Calculations on the SnF4(001)/LiF(100) heterojunction with r²SCAN+rVV10 with HSE06 band edges yield a valence band discontinuity ΔEv (positive if higher in the film) of -3.62 eV and a conduction band discontinuity ΔEc (positive if higher in the film) of -9.93 eV.
Calculations on the trigonal Si3N4(10-10)/Cu3TaS4(110) heterojunction with r²SCAN+rVV10 with HSE06 band edges yield a valence band discontinuity ΔEv (positive if higher in the film) of -0.788 eV and a conduction band discontinuity ΔEc (positive if higher in the film) of 2.51 eV.